{"compound": "amorphous InGaZnO4 (cooled at 3 K/ps)", "system": "O atom (bonded to 1 Ga and 2 Zn; to 1 In, 1 Ga and 2 Zn without the defect; 1.67 Å from the defect) at interstitial H (charge +1; as a hydroxyl; nearest metals Ga at 2.4 Å, In at 2.6 Å, Zn at 2.7 Å, Zn at 2.7 Å and Ga at 2.9 Å)", "method": "r2SCAN", "remark": "such values missed their lab check; a learned potential made the glass", "¹⁷O quadrupole coupling C_Q (eQV_zz/h) [MHz]": 3.76, "quadrupolar asymmetry": 0.87}